Calculated properties

LAK on r2SCAN geometries gives an O atom (bonded to 1 In and 3 Zn; 3.31 Å from the defect) at interstitial H (charge -1; as H on metal; nearest metals Ga at 1.6 Å, In at 2.3 Å, Zn at 2.7 Å, Ga at 3.0 Å and Ga at 3.0 Å) in amorphous InGaZnO4 of low density (4.75 g/cm³) (remark: such values missed their lab check; a learned potential made the glass; usually not the lowest form at this charge; includes a lasting rearrangement of the glass) a quadrupole coupling C_Q of ¹⁷O of 2.85 MHz.